Computed values

AlZnAu2Ca (I-4m2, tetragonal) by r²SCAN → imaginary part of the interband dielectric function at 0.5 eV 79, imaginary part of the interband dielectric function at 0.75 eV 33, imaginary part of the interband dielectric function at 1 eV 32, imaginary part of the interband dielectric function at 1.25 eV 27, imaginary part of the interband dielectric function at 1.5 eV 21, imaginary part of the interband dielectric function at 2 eV 12
LaCoN3 (P-1) by r²SCAN → electron m* at 12° relative to [111] 0.51 m_e, electron m* at 15° relative to [11−1] 2.1 m_e, electron m* at 22° relative to [1−10] 4.7 m_e